Computed values

Q: What does r²SCAN+rVV10//rev-vdW-DF2 give for adsorbed HfNCl2 on Hf/N-terminated HfN(100) (remark: the same calculation in rev-vdW-DF2 missed its lab check; the program warned about an electronic state)?
A: The formation energy ΔEf with respect to solid hafnium and gaseous HCl, NH3 and H2 is -6.00 eV.

Task: estimate the optB88-vdW//rev-vdW-DF2 result for SiH3 on the (110) surface of molybdenum (remark: the same calculation in rev-vdW-DF2 missed its lab check).
Answer: formation energy referenced to gas-phase SiH4 and H2 -1.95 eV

Task: estimate the HSE06 (relaxed in HSE06) result for N on O's site in amorphous In-Ga oxide (In:Ga = 1:5) (at an O site originally bonded to Ga at 1.85 Å, Ga at 1.90 Å, Ga at 1.91 Å, Fermi level at the conduction band minimum, against ½N2 and ½O2) (remark: a learned potential made the glass; not checked against measurements, and a related check on crystals missed; one site in one model).
Answer: ΔEf (charge +1) 5.81 eV, ΔEf (charge 0) 4.42 eV and ΔEf (charge -1) 2.49 eV

Q: What does r²SCAN+rVV10//rev-vdW-DF2 give for cyclo-CCCH(O)CHCH adsorbed on Ru(10-15) (remark: the same calculation in rev-vdW-DF2 missed its lab check)?
A: The formation energy referenced to gas-phase H2O, CH4 and H2 is 5.55 eV.

Task: estimate the r²SCAN+rVV10//rev-vdW-DF2 result for CH3NHCH on the (111) surface of iridium (remark: the same calculation in rev-vdW-DF2 missed its lab check).
Answer: formation energy referenced to gas-phase CH4, NH3 and H2 0.95 eV

Task: estimate the HSE06 (relaxed in HSE06) result for a single H2O inserted into amorphous In-Ga-Zn oxide (10:1:1 cation ratio) as an intact molecule or an OH pair (at a site beside a void where it rests at charge 0 as two hydroxyls, with O bonded to In at 2.15 Å, In at 2.17 Å, and O bonded to In at 2.22 Å, In at 2.23 Å, In at 2.25 Å, Fermi level at the conduction band minimum, against water vapour) (remark: a learned potential made the glass; not checked against measurements, and a related check on crystals missed; without dispersion; one site in one model).
Answer: ΔEf (charge 0) -1.42 eV

Q: What does HISS give for the N_O defect in melt-quenched amorphous InGaZnO4 (quench rate: 270 K/ps) (at an O site originally bonded to Zn at 2.00 Å, Zn at 2.00 Å, In at 2.09 Å, Ga at 2.26 Å, Fermi level at the conduction band minimum, against ½N2 and ½O2) (remark: a learned potential made the glass; not checked against measurements, and a related check on crystals missed; one site in one model; includes a lasting rearrangement of the glass)?
A: The ΔEf (charge +1) is 5.26 eV.

Task: estimate the r²SCAN+rVV10//rev-vdW-DF2 result for Al(CH3)Cl on the (0001) surface of cobalt (remark: the same calculation in rev-vdW-DF2 missed its lab check; some starts fell apart, so it may be short-lived).
Answer: formation energy ΔEf with respect to solid aluminum and gaseous CH4, HCl and H2 -1.92 eV

Q: What does r²SCAN give for an O vacancy near the interface of amorphous HfO2 on amorphous InGa3Zn2O8 (2.6 Å into the amorphous InGa3Zn2O8 from interface 2, at a site bonded to 1 Ga + 1 In + 1 Zn, Fermi level at the VBM of amorphous InGa3Zn2O8, against O2 molecules) (remark: one site in one model; not converged with the cell's size; a lower structure may be missing; not checked against measurements)?
A: The ΔEf, charge state +2 is 0.22 eV.

Task: estimate the optB88-vdW//rev-vdW-DF2 result for atomic N adsorbed on Si-terminated CoSi2(111) precovered with 16.1 Si per nm² (1.12 nm² cell) (remark: the same calculation in rev-vdW-DF2 missed its lab check on clean surfaces; the surface itself rearranges).
Answer: formation energy referenced to gas-phase NH3 and H2 0.86 eV and change in adsorbate binding energy from the clean surface (positive = weakened, negative = strengthened) -0.30 eV

Task: estimate the optB88-vdW//rev-vdW-DF2 result for CH3CH(CH2)NC(CH3)NCH(CH3)CH3 adsorbed on Co/Si-terminated CoSi(100) (remark: the same calculation in rev-vdW-DF2 missed its lab check).
Answer: formation energy referenced to gas-phase CH4, NH3 and H2 4.75 eV

Q: What does optB88-vdW//rev-vdW-DF2 give for Al(CH3CH(CH2)CH3)I adsorbed on Al-terminated θ-CuAl2(001) (remark: the same calculation in rev-vdW-DF2 missed its lab check)?
A: The formation energy ΔEf with respect to solid aluminum and gaseous CH4, HI and H2 is 0.01 eV.

Q: What does HISS give for the fluorine-on-oxygen substitutional defect in amorphous indium-gallium-zinc oxide (In:Ga:Zn molar ratio of 5:1:3) (at an O site originally bonded to Ga at 1.92 Å, Zn at 2.14 Å, In at 2.26 Å, In at 2.28 Å, Fermi level at the conduction band minimum, against ½F2 and ½O2) (remark: a learned potential made the glass; not checked against measurements; one site in one model)?
A: The ΔEf (charge +1) is -0.40 eV and the ΔEf (charge -1) is 0.44 eV.

Q: What does rev-vdW-DF2 give for cyclo[CH(SiCl)CHCHCHCH](ads) on TiSi(210) (Si-terminated, axis convention b < c < a) (remark: this method missed its lab check)?
A: The formation energy relative to HCl(g), SiH4(g), CH4(g) and H2(g) is 3.62 eV.

Task: estimate the HSE06 result for missing oxygen atom in amorphous In-Ga-Zn oxide with In, Ga and Zn in the atomic ratio 1:3:6 (mean over 3 sites with 4 Zn around the O site, Fermi level at the conduction band minimum, against ½O2) (remark: a learned potential made the glass; not checked against measurements; some of its traps are shallow in r2SCAN, and may ionise in a larger cell).
Answer: ΔEf (charge 0) 3.69 eV

Q: What does HISS give for a Si vacancy near the interface of SiO2 on Si0.75Ge0.25(001) strained to Si (3.3 Å into the Si0.75Ge0.25 from interface 2, at a site bonded to 1 Ge + 3 Si, Fermi level at the VBM of Si0.75Ge0.25, against Si) (remark: one site in one model; a nearby site is lower; a lower state of another sort isn't counted; not checked against measurements)?
A: The ΔEf, charge state 0 is 3.68 eV.

Task: estimate the r²SCAN+rVV10//rev-vdW-DF2 result for OH adsorbed on Al-terminated γ-TiAl(110) (remark: the same calculation in rev-vdW-DF2 missed its lab check; the slab's lower magnetic state isn't used).
Answer: formation energy referenced to gas-phase H2O and H2 -1.33 eV

Q: What does RPBE//rev-vdW-DF2 give for Ru(cyclo[C(CHCH3)CHCHCHCH]) adsorbed on Al-terminated RuAl(100) precovered with 7.4 Al per nm² (1.07 nm² cell) (remark: the same calculation in rev-vdW-DF2 missed its lab check on clean surfaces)?
A: The E_form (ref. Ru(s), CH4(g), H2(g)) is 7.12 eV and the change in adsorbate binding energy from the clean surface (positive = weakened, negative = strengthened) is -1.08 eV.

Q: What does optB88-vdW//rev-vdW-DF2 give for adsorbed CH3N(CH2)CH3 on Al-terminated Al3Ta(110) (remark: the same calculation in rev-vdW-DF2 missed its lab check)?
A: The formation energy referenced to gas-phase CH4, NH3 and H2 is 1.71 eV.

Task: estimate the DD-PBE0 result for an interstitial N2 molecule in amorphous In-Ga-Zn oxide (In:Ga:Zn = 2:1:2) (at a site beside a void where it rests at charge 0 as an N2 molecule, with N bonded to no metal, and N bonded to Zn at 2.41 Å, Fermi level at the conduction band minimum, against N2 gas) (remark: a learned potential made the glass; not checked against measurements; without dispersion; one site in one model).
Answer: ΔEf (charge 0) 1.46 eV

Q: What does r²SCAN+rVV10//rev-vdW-DF2 give for Mo(N(CH3)2)(NH) adsorbed on Mo/N-terminated β-Mo2N(001) (remark: the same calculation in rev-vdW-DF2 missed its lab check)?
A: The formation energy ΔEf with respect to solid molybdenum and gaseous CH4, NH3 and H2 is 0.92 eV.

Q: What does HISS give for the chlorine-on-oxygen substitutional defect in amorphous indium-gallium-zinc oxide (In:Ga:Zn molar ratio of 1:2:1) (at an O site originally bonded to Ga at 1.86 Å, In at 2.06 Å, In at 2.16 Å, Fermi level at the conduction band minimum, against ½Cl2 and ½O2) (remark: a learned potential made the glass; not checked against measurements; one site in one model; may include the glass's own relaxation)?
A: The ΔEf (charge +1) is 2.45 eV.

Q: What does r²SCAN give for the N_O defect in a-Ga-Zn-O (Ga/Zn = 1/5) (at an O site originally bonded to Zn at 1.88 Å, Zn at 1.90 Å, Ga at 1.98 Å, Fermi level at the conduction band minimum, against ½N2 and ½O2) (remark: a learned potential made the glass; not checked against measurements, and a related check on crystals missed; a single hole may be bound too weakly; one site in one model)?
A: The ΔEf (charge 0) is 4.50 eV.

Q: What does HSE06 (relaxed in HSE06) give for one added water molecule (whole or as two hydroxyls) in amorphous In-Zn oxide (In:Zn = 1:3) (at a site beside a void where it rests at charge 0 as two hydroxyls, with O bonded to Zn at 2.00 Å, Zn at 2.02 Å, Zn at 2.04 Å, and O bonded to In at 2.16 Å, Zn at 2.21 Å, Zn at 2.26 Å, Fermi level at the conduction band minimum, against water vapour) (remark: a learned potential made the glass; not checked against measurements, and a related check on crystals missed; without dispersion; one site in one model)?
A: The ΔEf (charge 0) is -0.78 eV.

Q: What does rev-vdW-DF2 give for CCCCC adsorbed on Ni-terminated δ-Ni2Si(100) (axes b < a < c) (remark: this method missed its lab check)?
A: The formation energy referenced to gas-phase CH4 and H2 is 9.81 eV.

Q: What does HSE06 give for the F_O defect in a-In-Zn-O (In/Zn = 1/2) (at an O site originally bonded to Zn at 1.88 Å, In at 2.03 Å, In at 2.05 Å, Fermi level at the conduction band minimum, against ½F2 and ½O2) (remark: a learned potential made the glass; not checked against measurements; one site in one model)?
A: The ΔEf (charge +1) is -0.87 eV and the ΔEf (charge -1) is 0.02 eV.

Q: What does HSE06 give for an O vacancy near the interface of amorphous ZrO2 on amorphous SiO2 (5.6 Å into the amorphous ZrO2 from interface 1, at a site bonded to 3 Zr, Fermi level at the VBM of amorphous ZrO2, against O2 molecules) (remark: one site in one model; a lower structure may be missing; not checked against measurements)?
A: The ΔEf, charge state +2 is -2.38 eV.

Q: What does PBEsol on r²SCAN geometries give for a neutral Ta vacancy defect (Vac_Ta) in tantalum hemicarbide in P-3m1, trigonal (remark: not checked against measurements)?
A: The E_f (bulk Ta reference) is 5.68 eV.

Q: What does r²SCAN+rVV10//rev-vdW-DF2 give for ScCl2 adsorbed on Sc/Si-terminated ScSi(010) (axes c < a < b) (remark: the same calculation in rev-vdW-DF2 missed its lab check)?
A: The E_form (ref. Sc(s), HCl(g), H2(g)) is -5.52 eV.

Q: What does optB88-vdW//rev-vdW-DF2 give for CHCHCHO on the (111) surface of copper (remark: the same calculation in rev-vdW-DF2 missed its lab check)?
A: The formation energy referenced to gas-phase CH4, H2O and H2 is 4.42 eV.

Task: estimate the HSE06 (relaxed in HSE06) result for one added water molecule (whole or as two hydroxyls) in amorphous In-Zn oxide (In:Zn = 1:1) (at a site beside a void where it rests at charge 0 as two hydroxyls, with O bonded to Zn at 1.95 Å, Zn at 2.12 Å, In at 2.15 Å, and O bonded to Zn at 2.01 Å, Zn at 2.14 Å, Zn at 2.23 Å, Fermi level at the conduction band minimum, against water vapour) (remark: a learned potential made the glass; not checked against measurements, and a related check on crystals missed; without dispersion; one site in one model; includes a lasting rearrangement of the glass).
Answer: ΔEf (charge 0) -0.61 eV

Q: What does HISS give for interstitial H near the Si4O5N2/Si(001) interface (0.9 Å into the Si from interface 1, bonded to 1 N at charge +1, bonded to 1 Si at charge -1, Fermi level at the VBM of Si, against H2 molecules) (remark: one site in one model; its depth differs with its charge; not checked against measurements)?
A: The ΔEf, charge state +1 is -0.41 eV.